the study of adsorption in HSE06 (starting from r2SCAN's structures) run on ZrCuGeAs [P4/nmm], (001) surface finished: adsorption energy of OH by HSE06 = -0.107 eV
LDA run on Hf1 Pt1 Si1 [Pnma] finished: shear modulus = 114 GPa, Young's modulus = 292 GPa